Calculated properties

1. C15H13F [Cc, #9], missing H atom, Wyckoff position 4a at (0.3, 0.29, 0.17), chemical potentials set by the host's decomposition phases: r²SCAN+rVV10 with HSE06 band edges (remark: further charges may be stable) midgap formation energy 1.04 eV
2. Ca5Al2P6 [Pbam, #55], Si at the P position, 4h position, fractional coordinates 0.01, 0.41, 0.5, optimal growth conditions for forming this defect: r²SCAN with HSE06 band edges midgap formation energy 1.82 eV
3. K6Si2O7 [P21/c, #14], B at the Si position, growth conditions most conducive to defect formation: r²SCAN with HSE06 band edges midgap formation energy 0.76 eV
4. Pr2O2Te [I4/mmm, #139], missing Te atom, growth conditions most conducive to defect formation: r²SCAN with HSE06 band edges (remark: further charges may be stable) midgap formation energy -1.01 eV
5. ZrS3 [Cmcm, #63], H at an interstitial site, growth conditions most conducive to defect formation: r²SCAN+rVV10 with HSE06 band edges (remark: further charges may be stable) midgap formation energy 1.40 eV
6. Ga2TeS2 [I41md], Si on Ga's site, in the growth that favours it most: r²SCAN+rVV10 with HSE06 band edges (remark: further charges may be stable) midgap formation energy 0.87 eV
7. La3YO6 [Ia-3], Zr on La's site, in the growth that favours it most: r²SCAN with HSE06 band edges (remark: further charges may be stable) midgap formation energy -1.25 eV
8. PdGeS3 [C2/m], Ge on Pd's site, in the growth that favours it most: r²SCAN+rVV10 with HSE06 band edges (remark: further charges may be stable) midgap formation energy 0.60 eV
9. SrSnTeO6 [P312, #149], missing Sn atom, growth conditions most conducive to defect formation: r²SCAN with HSE06 band edges midgap formation energy 6.95 eV
10. beta-MoSi2 [P6222], In on Si's site, in the growth that favours it most: r²SCAN with HSE06 band edges midgap formation energy 1.26 eV
11. HgCd3Te4 [P-43m, #215], Te self-interstitial, growth conditions most conducive to defect formation: r²SCAN+rVV10 with HSE06 band edges midgap formation energy 1.78 eV
12. MgZn3S4 [I-42m, #121], missing S atom, growth conditions most conducive to defect formation: r²SCAN with HSE06 band edges midgap formation energy 2.20 eV